Simulation summary

Formula; System; Theory; Remark; Result
atomic Ir adsorbed on Al/Ir-terminated IrAl(110) precovered with 6.8 Al(CH3) per nm²; A = 1.02 nm²; r2SCAN+rVV10//rev-vdW-DF2; "the same calculation in rev-vdW-DF2 missed its lab check on clean surfaces; the layer rearranges into a higher form than its reference, and a lower one may exist"; "formation energy (against Ir(s)) -0.27 eV; change in adsorption energy from the clean surface (positive if weaker) -2.09 eV"
SiHCl2 on the (100) surface of rhodium; -; rev-vdW-DF2; this method missed its lab check; formation energy (against HCl(g), SiH4(g) and H2(g)) -3.55 eV
O vacancy near the amorphous La2O3/amorphous HfO2 interface; 3.5 Å deep in amorphous La2O3 measured from interface 1, site bonded to 4 La atoms, Fermi level at its own VBM, O2 molecules as reservoir; HSE06; "one site in one model; includes a wider rearrangement of the stack; not converged with the cell's size; not checked against measurements"; "formation energy (charge +1) 1.90 eV; formation energy (charge 0) 5.85 eV; formation energy (charge -1) 10.44 eV"
SiH2Cl adsorbed on Si-terminated NbSi2(10-12) precovered with 16.3 F per nm²; A = 1.53 nm²; RPBE//rev-vdW-DF2; "the same calculation in rev-vdW-DF2 missed its lab check on clean surfaces; the surface itself rearranges; the layer rearranges into a higher form than its reference, and a lower one may exist; the layer has a lower arrangement that the search missed; may include a further rebuilding of the surface"; "formation energy (against SiH4(g), HCl(g) and H2(g)) 0.69 eV; change in adsorption energy from the clean surface (positive if weaker) 1.72 eV"
interstitial H atom near the interface of a Si4O5N2 layer on Si(001); 1.3 Å into the Si from interface 1, bonded to 1 N at charge +1, bonded to 1 Si at charge -1, Fermi level at the VBM of Si, against H2 molecules; HISS; "one site in one model; its depth differs with its charge; not checked against measurements"; formation energy (charge +1) -0.41 eV
N(CH3)2 adsorbed on Al/Co-terminated CoAl(110) precovered with 14.3 Al per nm²; 0.91 nm² cell; rev-vdW-DF2; this method missed its lab check on clean surfaces; "formation energy (against CH4(g), NH3(g) and H2(g)) 0.41 eV; change in adsorption energy from the clean surface (positive if weaker) -0.79 eV"
interstitial O atom in the vicinity of the SiO2/Si3N4 interface; 3.0 Å into the amorphous SiO2 from interface 1, bonded to 2 Si at charge 0, bonded to 2 Si at charge -2, Fermi level at the VBM of amorphous Si3N4, against O2 molecules; HSE06; "one site in one model; its depth differs with its charge; not checked against measurements"; formation energy (charge -1) 2.82 eV
interstitial H near the interface of amorphous HfO2 on monolayer WSe2; 5.3 Å into the amorphous HfO2 from interface 1, bonded to 1 O at charge +1, bonded to 3 Hf at charge -1, Fermi level at the VBM of monolayer WSe2, against H2 molecules; r2SCAN+rVV10; "one site in one model; not checked against measurements"; "formation energy (charge 0) 2.42 eV; formation energy (charge -1) 2.16 eV"
Al(CH3)2 adsorbed on Al-terminated RuAl(100) precovered with 11.2 CO per nm²; 1.07 nm² cell; RPBE//rev-vdW-DF2; "the same calculation in rev-vdW-DF2 missed its lab check on clean surfaces; the layer rearranges into a higher form than its reference, and a lower one may exist; an adsorbed state may be short-lived"; formation energy (against Al(s), CH4(g) and H2(g)) 4.10 eV
F-doped amorphous In-Ga-O (one F_O, In:Ga = 3:1); parent site O, CN = 4: Ga 1.95 Å, In 2.14 Å, In 2.26 Å, In 2.45 Å, Fermi level: CBM, references: ½F2, ½O2; HISS; "a learned potential made the glass; not checked against measurements; one site in one model; includes a lasting rearrangement of the glass"; formation energy (charge +1) -0.83 eV
ring fragment cyclo[C(CH)CCCHCH] adsorbed on the Al-terminated Ni2Al3(10-11) facet; -; optB88-vdW//rev-vdW-DF2; the same calculation in rev-vdW-DF2 missed its lab check; formation energy (against CH4(g) and H2(g)) 6.49 eV
Al-site Ga near the a-Al2O3/a-InGa3Zn2O8 interface; 1.8 Å into the amorphous Al2O3 from interface 1, at a site bonded to 4 O, Fermi level at the VBM of amorphous InGa3Zn2O8, against α-Ga and fcc Al; HSE06; "one site in one model; a hybrid's energy for a metal is a doubtful reference; not checked against measurements"; formation energy (charge 0) 2.75 eV
atomic O adsorbed on Ir(211) precovered with 1.6 (Cp) per nm²; 1.82 nm² cell; rev-vdW-DF2; this method missed its lab check on clean surfaces; formation energy (against H2O(g) and H2(g)) -0.18 eV
atomic H adsorbed on Si-terminated Mo3Si(110) precovered with 5.9 O per nm²; 1.35 nm² cell; optB88-vdW//rev-vdW-DF2; the same calculation in rev-vdW-DF2 missed its lab check on clean surfaces; "formation energy (against H2(g)) -0.06 eV; change in adsorption energy from the clean surface (positive if weaker) -0.03 eV"
interstitial H near the interface of amorphous La2O3 on amorphous SiO2; 1.6 Å into the amorphous La2O3 from interface 2, bonded to 1 La + 1 O at charge +1, bonded to 4 La at charge -1, Fermi level at the VBM of amorphous La2O3, against H2 molecules; r2SCAN; "one site in one model; the H stays a proton, with its electrons on the stack's own atoms; not checked against measurements"; formation energy (charge 0) 1.17 eV
interstitial Si near the interface of SiO2 on Si(001) (model 3); 2.3 Å into the amorphous SiO2 from interface 1, bonded to 2 O + 2 Si at charge +2, bonded to 3 Si at charge -2, Fermi level at the VBM of Si, against Si; r2SCAN; "one site in one model; includes a wider rearrangement of the stack; the defect moves or rebonds away from this site; its depth differs with its charge; not checked against measurements"; "formation energy (charge +2) 2.27 eV; formation energy (charge +1) 2.12 eV"
SiH3SiH2 adsorbed on Ni/Si-terminated NiSi(111) precovered with 1.7 CH2CHCH2 per nm²; 1.16 nm² cell; rev-vdW-DF2; this method missed its lab check on clean surfaces; "formation energy (against SiH4(g) and H2(g)) -0.98 eV; change in adsorption energy from the clean surface (positive if weaker) 0.01 eV"
near-interface arsenic vacancy in the HfO2/Ga-terminated GaAs(001) stack; 1.8 Å into the GaAs from interface 1, the upper cation-terminated (001) face of GaAs against HfO2, at a site bonded to 4 Ga, Fermi level at the VBM of GaAs, against grey As; HSE06; "one site in one model; the defect moves or rebonds away from this site; not checked against measurements"; formation energy (charge -4) 8.30 eV
fluorine interstitial (F_i) in a-In-Ga-Zn-O with In:Ga:Zn = 1:2:1; site where it relaxes to a fluoride ion in the -1 charge state, F coordinated to Ga (1.87 Å) and In (2.18 Å), Fermi level at the CBM, relative to ½F2; r2SCAN; "a learned potential made the glass; not checked against measurements; one site in one model; may include the glass's own relaxation; includes a lasting rearrangement of the glass"; formation energy (charge -1) -4.02 eV
CH3CHC adsorbed on the Si/Ti-terminated Ti5Si3(0001) surface; -; RPBE//rev-vdW-DF2; "the same calculation in rev-vdW-DF2 missed its lab check; the program warned about an electronic state"; formation energy (against CH4(g) and H2(g)) 2.93 eV
SiH3* on Si-terminated IrSi(011) (b < a < c) at a preadsorbed Cl coverage of 8.9 nm⁻²; A = 1.57 nm²; rev-vdW-DF2; this method missed its lab check on clean surfaces; formation energy (against SiH4(g) and H2(g)) -1.20 eV
an O vacancy near the interface of amorphous ZrO2 on amorphous Al2O3; 2.0 Å into the amorphous ZrO2 from interface 1, at a site bonded to 3 Zr, Fermi level at the VBM of amorphous ZrO2, against O2 molecules; HISS; "one site in one model; not checked against measurements"; formation energy (charge 0) 6.67 eV
O vacancy near the amorphous Y2O3/amorphous SiO2 interface; 2.7 Å deep in amorphous Y2O3 measured from interface 1, site bonded to 4 Y atoms, Fermi level at its own VBM, O2 molecules as reservoir; HISS; "one site in one model; not converged with the cell's size; not checked against measurements"; formation energy (charge -2) 17.33 eV
interstitial Ag near the interface of amorphous Al2O3 on amorphous InGaZn4O7; 0.1 Å into the amorphous InGaZn4O7 from interface 1, bonded to 4 O at charge +3, bonded to 4 O + 1 Zn at charge +1, Fermi level at the VBM of amorphous InGaZn4O7, against fcc Ag; HISS; "one site in one model; includes a wider rearrangement of the stack; the defect moves or rebonds away from this site; a hybrid's energy for a metal is a doubtful reference; not checked against measurements"; formation energy (charge +1) -0.99 eV
CHCHCHC on a tetragonal MoSi2(110) surface terminated by both Mo and Si atoms; -; rev-vdW-DF2; this method missed its lab check; formation energy (against CH4(g) and H2(g)) 3.82 eV
Ni(tmeda)(C2H5)Cl adsorbed on Ni(111); tmeda: tetramethylethylenediamine; RPBE//rev-vdW-DF2; "the same calculation in rev-vdW-DF2 missed its lab check; some starts fell apart, so it may be short-lived"; formation energy (against Ni(s), CH4(g), NH3(g), HCl(g) and H2(g)) 9.55 eV
monatomic hydrogen adsorbed on the Si-terminated (112) facet of tetragonal-phase WSi2 after adsorption of 9.6 chlorine atoms per square nanometer; A = 1.24 nm²; optB88-vdW//rev-vdW-DF2; "the same calculation in rev-vdW-DF2 missed its lab check on clean surfaces; the surface itself rearranges; the layer rearranges into a lower form than its reference; the search may have missed a lower arrangement of the layer; may include a further rebuilding of the surface"; "formation energy (against H2(g)) -0.08 eV; change in adsorption energy from the clean surface (positive if weaker) 0.50 eV"
O_i in low-density a-InGaZnO4 (ρ = 5.53 g/cm³); where the defect of charge 0 is a peroxide species, first O coordinated to Ga at 1.94 Å and In at 2.19 Å, second to Ga at 2.02 Å and In at 2.14 Å, EF at the bottom of the conduction band, with respect to 1/2 O2; DD-PBE0; "a learned potential made the glass; not checked against measurements, and a related check on crystals missed; a single hole may be bound too weakly; one site in one model"; formation energy (charge -1) -0.11 eV
CH3CH(CH)N adsorbed on the Co/Si-terminated CoSi2(110) surface; -; RPBE//rev-vdW-DF2; the same calculation in rev-vdW-DF2 missed its lab check; formation energy (against CH4(g), NH3(g) and H2(g)) 3.45 eV
incoming C atom adsorbed on Mo(110) with 8.9 Cl per nm² already on the surface; A = 1.12 nm²; r2SCAN+rVV10//rev-vdW-DF2; "the same calculation in rev-vdW-DF2 missed its lab check on clean surfaces; the surface itself rearranges; the layer rearranges into a higher form than its reference, and a lower one may exist"; "formation energy (against CH4(g) and H2(g)) 1.30 eV; change in adsorption energy from the clean surface (positive if weaker) 0.36 eV"
W(C2H4)Cl5 on the (110) surface of tungsten; -; RPBE//rev-vdW-DF2; "the same calculation in rev-vdW-DF2 missed its lab check; some starts fell apart, so it may be short-lived"; formation energy (against W(s), CH4(g), HCl(g) and H2(g)) 0.07 eV
interstitial H near the a-Al2O3/a-SiO2 interface; distance to interface 1 = 2.6 Å, in a-Al2O3, CN(O) = 1 at q = +1, CN(Al) = 2 at q = -1, EF - E_VBM(a-Al2O3) = 0, μ referenced to H2 molecules; HSE06; "one site in one model; not checked against measurements"; formation energy (charge +1) -3.14 eV